Simulation summary

one-shot HSE06 on r2SCAN+rVV10 orbitals and geometries gives a freestanding (101)-oriented tetragonal ZrO2 (P42/nmc) thin film with a thickness of 6 cation layers (indexed on a 3.6 × 3.6 × 5.2 Å cell, bare, doped with 1 N for O and 1 F for O per 45 Å² cell, dopants in the middle layers) (remark: not checked against measurements; the k-mesh can miss a band edge) an ionization energy (IE) on the side with the higher vacuum energy of 7.81 eV, an ionization energy (IE) on the side with the lower vacuum energy of 7.62 eV, an electron affinity of the surface with the higher vacuum level of 2.52 eV, a lower-vacuum-level-side electron affinity of 2.32 eV and a theoretical E_gap (counting any surface states) of 5.29 eV. r2SCAN with a full core hole predicts that an O atom (neighbours In at 2.03 Å (which has 5 O), In at 2.07 Å (6 O), In at 2.09 Å (5 O)) in a-In–Ga–Zn–O with cation ratio In:Ga:Zn = 3:2:1 (pristine structure from quench run 1, 1 eV line broadening, absolute energy scale set by the measured peak of ZnO) (remark: such values missed their lab check; a learned potential made the glass) has an E_onset (O K-edge, σ = 0.25 Mb) of 530.86 eV, an O K-edge XAS centroid (528–548 eV) of 538.54 eV, an O K-edge XAS peak position (1st of 3 peaks) of 532.6 eV, an energy of the 2nd of 3 maxima in the oxygen K-edge X-ray absorption spectrum of 538.0 eV and a hν at O K-edge XAS peak 3 of 3 of 541.0 eV. HISS gives extra O atom at an interstitial site near the amorphous HfO2/amorphous SiO2 interface (5.0 Å past interface 1 into the amorphous SiO2, for q = 0 bound to 1 O + 1 Si, for q = -2 bound to 2 Si) (remark: one site in one model; shallow levels aren't counted) an equilibrium charge state for EF = E_VBM of a-HfO2 of 0.00 e and a stable charge q with the Fermi energy at the amorphous HfO2 conduction-band edge of -2 e. HSE06 gives the Mg_Si–Be_Si complex in 4H-carborundum (4H polytype, charge -1, spin 1/2, on the hexagonal site of Si and the hexagonal site of Si, about C1 symmetry, nucleus: C with 3 Si at 1.85 to 1.87 Å and 1 Mg at 2.17 Å, with the most spin) (remark: may be spin-contaminated) an isotropic ¹³C hyperfine coupling constant of 46.2 MHz, a b(¹³C) (where A∥ = a + 2b) of 49.2 MHz, a Voronoi atomic spin population ρ of 0.516 electrons, a spin-up minus spin-down s occupation in the atom's PAW sphere of 0.016 electrons and a spin-up minus spin-down p occupation in the atom's PAW sphere of 0.278 electrons. HSE06 gives Pd_Hf in monoclinic hafnium(IV) oxide [P21/c] (charge +2, spin 1, about C1 symmetry, nucleus: O with 3 Hf at 2.06 to 2.12 Å, 4.68 Å from the atom with the most spin) a spin-up minus spin-down p occupation in the atom's PAW sphere of 0.081 electrons. HSE06-D3(BJ)//r2SCAN+rVV10 gives the etch reaction CuCl(s) + 2 PMe3(g) → CuCl(PMe3)2(g) of CuCl (bulk) [F-43m] (remark: only r2SCAN+rVV10 has a lab check's verdict) an overall ΔE per removed atom of -0.61 eV. RPBE ΔSCF on r2SCAN+rVV10 geometries predicts that a surface Ru atom (bonded to H and 9 Ru; 1.2 Å below the adsorbate-free surface's top heavy atom; one of 2 alike) beside intact adsorbed Hf(NEtMe)4 on O(2×2)/Ru(0001) surface with hcp-site O at 1/4 ML coverage (0.57 nm⁻² coverage) (remark: its lab check passed, but had no case like this) has a binding energy of the Ru 3d5/2 photoemission line (zero at the Fermi level, calibrated using one measured line) of 279.57 eV and a ΔBE(Ru 3d5/2) vs. the substrate peak of -0.43 eV. RPBE//rev-vdW-DF2 predicts that the reaction N2H4* → NH2NH* + H* on Ir(111) precovered with 1.9 (Cp) per nm² (1.61 nm² cell) (remark: the layer has a lower arrangement that the search missed; any barrier to entering the layer is left out) has a transition-state energy relative to the gas-phase reactant of 0.54 eV. HSE06 ΔSCF on r2SCAN+rVV10 geometries gives a C atom (in a molecule with no bond to the surface; bonded to H, 2 C and Ir; C-C 1.43 Å, C-Ir 2.27 Å; one of 4 alike) of intact adsorbed (1,5-cyclooctadiene)(ethylcyclopentadienyl)iridium on α-cristobalite SiO2(101) with 4.9 single silanols per nm² (coverage 0.61 per nm²) (remark: its lab check passed, but had no case like this) a C 1s BE (vs. E_vac of the adsorbate-free surface, one-point calibration to experiment) of 290.21 eV. PBEsol + transition-state theory with r2SCAN vibrations gives Al6Re [Cmcm] (exactly stoichiometric) (remark: the same calculation in r2SCAN missed its lab check on diffusion in compounds; a lower path may exist) a diffusion activation energy Q in the b direction at 300 °C for net transport of entire formula units (not tracer diffusion) of 3.95 eV, a log10 Db of whole formula units (Db in cm²/s, net transport along b, not tracer) at 100 °C of -51.1, a log10 Db of whole formula units (Db in cm²/s, net transport along b, not tracer) at 300 °C of -32.5 and a log10 Db of whole formula units (Db in cm²/s, net transport along b, not tracer) at 400 °C of -27.3. LAK with a full core hole on r2SCAN geometries predicts that an O atom (neighbours Ga at 1.76 Å (which has 3 O), In at 2.06 Å (6 O), Zn at 2.17 Å (5 O); 3.11 Å from the defect) at an O vacancy (charge +2; the missing O was bonded to 2 In and 2 Ga; nearest metals Ga at 2.4 Å, In at 2.5 Å, Ga at 2.6 Å, In at 2.9 Å and In at 3.6 Å) in a-In–Ga–Zn–O with cation ratio In:Ga:Zn = 2:3:1 (smeared by 1 eV, energy axis anchored to the peak position measured for ZnO) (remark: such values missed their lab check; a learned potential made the glass) has an energy of the 5th of 5 peaks in the oxygen K-edge X-ray absorption spectrum of 545.5 eV. r2SCAN gives As on Y's site in YAG (Y3Al5O12) [Ia-3d] a nearest-neighbour As–O distance, charge state -2 of 2.11 Å and an As dopant offset from the lattice site at q = -2 of 0.92 Å. r2SCAN gives Ag on Al's site in wurtzite AlN [P63mc] (net spin 3 μB at charge +1 and 2 μB at charge 0) (remark: such values missed their lab check) a relaxation energy in charge state +1, from the equilibrium geometry of charge state 0 of 0.44 eV, a Huang–Rhys factor in charge state +1, starting from the geometry of charge state 0 of 7.8, a ħΩ (charge +1, +1/0 configuration coordinate) of 39 meV, a relaxation energy in charge state 0, from the equilibrium geometry of charge state +1 of 0.45 eV, a Huang–Rhys factor in charge state 0, starting from the geometry of charge state +1 of 7.9 and a ħΩ (charge 0, +1/0 configuration coordinate) of 42 meV. r2SCAN gives the Zr_Sc–Al_Sc complex in bixbyite scandium sesquioxide (charge -1, on the Sc site with 6 O at 2.12 Å and the Sc site with 6 O at 2.08 to 2.16 Å, atom: Al with 6 O at 1.89 to 1.99 Å, part of the defect) a ground-state Bader charge of Al of 2.52 e. LAK with a full core hole on r2SCAN geometries predicts that an O atom (neighbours Zn at 1.90 Å (which has 3 O), Zn at 1.94 Å (4 O), Zn at 1.98 Å (4 O), Zn at 2.03 Å (4 O); 3.02 Å from the defect) at an O vacancy (charge 0; the missing O was bonded to 1 In and 3 Zn; nearest metals In at 2.1 Å, Zn at 2.2 Å, Zn at 2.5 Å, Zn at 2.7 Å and Zn at 3.1 Å) in amorphous indium-zinc oxide (1:5 In:Zn) (smeared by 1 eV, energy axis anchored to the peak position measured for ZnO) (remark: such values missed their lab check; a learned potential made the glass; it may ionize in a larger cell) has an E_onset (O K-edge, σ = 0.25 Mb) of 531.88 eV, an O K-edge XAS centroid (528–548 eV) of 538.65 eV, an O K-edge XAS peak position (1st of 2 peaks) of 533.3 eV and an energy of the 2nd of 2 maxima in the oxygen K-edge X-ray absorption spectrum of 537.6 eV. ωB97M-V/SMD//B3LYP-D4 gives NH3-promoted Si–N hydrolysis of the silicon nitride model cluster Si(NH2)F2-NHSiH3 in water (extra explicit waters: 3, etchant: 1 M, mechanism: associative) (remark: this method missed its lab check) an electronic energy of the pre-reaction complex with respect to the separated reactants of -32.9 kJ/mol, an E_elec rel. to isolated reactants (TS1, Si-O formation/H transfer) of -16.7 kJ/mol, an Eel(INT1, adduct) − Eel(separated reactants) of -88.7 kJ/mol, an electronic energy of TS2 (H transfer) relative to the separated reactants of -70.4 kJ/mol, an electronic energy of the second intermediate (adduct) relative to the isolated reactants of -102.6 kJ/mol and an Eel(TS3, Si–O forming) − Eel(separated reactants) of -59.1 kJ/mol. optB88-vdW//rev-vdW-DF2 gives the reaction Pt(CH3)3(Cp)* → Pt(cyclo[CCHCHCHCH])(CH3)3* + H* on Si-terminated PtSi(011) (axes b < a < c) precovered with 3.8 CH3 per nm² (slab area 1.58 × 10⁻¹⁴ cm² per cell) (remark: the same calculation in rev-vdW-DF2 missed its lab check on clean surfaces' barriers) an energy barrier for the surface reaction from the adsorbed initial state of 1.15 eV and a transition-state energy relative to the gas-phase reactant of -0.63 eV. RPBE on rescaled rev-vdW-DF2 geometries gives one silicon atom replacing a host atom 3.4 Å beneath the (100) face of ferromagnetic nickel (remark: the same calculation in rev-vdW-DF2 missed its lab check on pure metals) a reaction energy for substituting Si for Ni, consuming solid Si and forming ferromagnetic solid Ni of -1.47 eV and a segregation energy E_seg with respect to the same type of site at a depth of 5.2 Å (negative if this site is favoured) of 0.03 eV. r2SCAN predicts that Mg_Ir at the Σ3 (111)[1-10] STGB in CsCl-type IrAl (one solute per 0.62 nm² of boundary area) (remark: not checked against measurements) has an energy change on moving the solute from a substitutional site in bulk IrAl to the most stable segregation site of -0.85 eV. LC-ωPBE-D3(BJ)/SMD//B3LYP-D4 gives F⁻ attack on a ScF2(H2O)-NHSc(OH)2(H2O) cluster representing ScN with Sc–N bond rupture in aqueous medium (with 3 extra explicit water molecules and 1 M etchant, route where the new group first attaches to the metal) (remark: this method missed its lab check; the metal has fewer neighbors than in many solids, so may react far more easily than its film; the metal may hold too few waters; ωB97M-V's barriers on metals are below measured ones; forms with a further bridge, which can be much lower, were left out) a Gibbs energy of activation at 25 °C taken as the largest increase from the reactants or any preceding minimum of 50.3 kJ/mol and a log10 of the pseudo-first-order Eyring rate constant per bond in s⁻¹ at 25 °C and 1 mol/L etchant of 4.0. r2SCAN+rVV10 predicts that the band of the bend of SiH bonded to Ge and two Si (2 modes per cell) beside the reacting site before the step SiH3CH3(g) → SiH2CH3* + H* (at two bonded surface atoms (bare Ge and bare Ge)) on otherwise H-passivated (110) surface of Si (computational cell 1.3 nm² in area) has an intensity-weighted band centre (harmonic) of 620 cm-1 and a vibrational wavenumber in the harmonic approximation with hydrogen exchanged for deuterium of 459 cm-1. r2SCAN+rVV10//rev-vdW-DF2 predicts that the reaction CH3CH2OH* → CH3CHOH* + H* on Rh(111) precovered with 3.0 PF3 per nm² (1.01 nm² cell) (remark: the same calculation in rev-vdW-DF2 missed its lab check on clean surfaces' barriers; any barrier to entering the layer is left out; the slab's lower magnetic state isn't used) has a transition-state energy relative to the gas-phase reactant of -0.45 eV. r2SCAN+rVV10//rev-vdW-DF2 predicts that CH3CHC adsorbed on Si/Ti-terminated Ti5Si3(0001) (remark: the same calculation in rev-vdW-DF2 missed its lab check; run without spin, with rev-vdW-DF2's change with spin added; the program warned about an electronic state) has an E_f (vs. CH4(g), H2(g)) of 1.96 eV. HSE06 on r2SCAN geometries gives a Ga atom (bonded to 4 O at 1.77 to 1.91 Å) in amorphous gallium-zinc oxide (1:1 Ga:Zn) (no defects, quench #8) (remark: such values missed their lab check; a learned potential made the glass) a C_Q (e²qQ/h) of ⁷¹Ga of -18.1 MHz. r2SCAN predicts that a Si dangling bond (backed by three C) near the interface of SiO2 on 4H-SiC(11-20) (0.8 Å into the 4H-SiC from interface 1, total charge +1, reaction: Si-H + H on an anion → bare Si + H2) (remark: one path at one site in one model; the H2 is bound to the site; the same calculation in HSE06 missed its lab check) has an initial-state energy relative to the neutral dangling bond, gas-phase H2 and a hole at the 4H-SiC valence-band maximum of -2.14 eV, an energy of the transition state relative to the neutral dangling bond alone, H2 in the gas phase and a hole at the valence-band edge of 4H-SiC of -1.29 eV and a final state energy measured from neutral dangling bond, gas H2 and a valence-edge hole in 4H-SiC of -1.35 eV. r2SCAN predicts that Li+Sc co-substituted rocksalt ZnO (cation-site fractions: 8.33% Li, 8.33% Sc) (no applied stress, one SQS realization with cell contents Zn40Li4Sc4O48) (remark: the same calculation in r2SCAN+rVV10 missed its lab check) has an E − Ewz of 87.6 meV per formula unit. r2SCAN+rVV10 predicts that the reaction As-Se + HF → As-F + H-Se of one molecule with one As-Se bond in As2Se3 in the amorphous state (one 2.4 Å bond taken as typical, in a 106° As–Se–As linkage with 3 Se on the attacked As and 2 As on the leaving-group Se, once the product has formed) (remark: a learned potential made the glass) has a q_Bader(attacked As) of 1.00 e, a QTAIM charge of the leaving Se atom of -0.09 e, a Bader charge of the molecule-derived F of -0.70 e and a transferred-H Bader charge of -0.08 e. RPBE on rescaled r2SCAN geometries gives the Mn-F pair (Mn on Al's site and F off-centre on a vacant Al site) in Al [Fm-3m] (108-site supercell, 3.51 Å apart, on lattice sites 4.88 Å apart, sharing 2 host neighbours, F beside 3 Al) (remark: the same calculation in r2SCAN missed its lab check on indium's pairs in Cu and Ag; may include binding to the vacancy beside F; may not be converged with the k-mesh) a binding energy (positive for attraction) of 0.035 eV. B3LYP-D4/C-PCM gives the second transition state in the aqueous oxidation of the Si-C bond of Si(OH)F2-CH2SiH3 (a cluster model of SiC or SiCO) by H2O2 (3 further explicit waters, etchant at 1 mol/L, multistep oxidation; at this point: C-O forms, Si-C breaks, O-O breaks and H transfer) a length of the Si–C bond to the leaving group of 1.980 Å and an absolute value of the imaginary frequency of 532 cm-1. LC-ωPBE-D3(BJ)/SMD//B3LYP-D4 gives the cleavage of the Si–N bond in the silicon nitride model cluster Si(NH2)F2-N(SiH3)2 by aqueous HF2⁻ in the presence of NH4⁺ (reactants plus 3 explicit H2O, preformed etchant complex conc. 1 M, associative mechanism) (remark: this method missed its lab check) a Gibbs free energy of association of the separated reactants into the reactant complex at 25 °C of 31.7 kJ/mol, a relative Gibbs energy of intermediate 1 (adduct, 25 °C, separated reactants = 0) of -1.4 kJ/mol, a relative Gibbs energy of TS2 (hydrogen transfer, 25 °C, separated reactants as zero) of 0.2 kJ/mol, a relative free energy at 25 °C of the adduct formed as the second intermediate, with the sum of the isolated reactants set to zero of -24.1 kJ/mol, a ΔG(isolated reactants → TS3) at 25 °C with the Si-F bond forming in TS3 of -11.7 kJ/mol and a relative Gibbs energy of intermediate 3 (adduct, 25 °C, separated reactants = 0) of -68.4 kJ/mol. r2SCAN predicts that an O vacancy near the interface of SiO2 on polar Al0.25Ga0.75N surfaces (depth 4.7 Å in a-SiO2 from interface 2 with the N face (000-1) of Al0.25Ga0.75N, site with 2 Si neighbours, EF = EV(Al0.25Ga0.75N), referenced to isolated O2 molecules) (remark: one site in one model; its rebonding leaves an atom further out short of a bond; not checked against measurements) has a defect formation energy E_f for q = +2 of 3.62 eV and a defect formation energy E_f for q = +1 of 5.24 eV. r2SCAN predicts that a Zn atom (bonded to 4 O; 2.72 Å from the defect) at an O vacancy (charge +2; the missing O was bonded to 1 In, 1 Ga and 1 Zn; nearest metals In at 2.3 Å, Zn at 2.7 Å, Zn at 2.7 Å, Ga at 3.2 Å and Ga at 3.4 Å) in a-In–Ga–Zn–O with cation ratio In:Ga:Zn = 4:2:3 (remark: such values missed their lab check; a learned potential made the glass; includes a lasting rearrangement of the glass) has an electric quadrupole interaction constant C_Q(⁶⁷Zn) of -38.2 MHz and a quadrupole asymmetry parameter η of 0.42.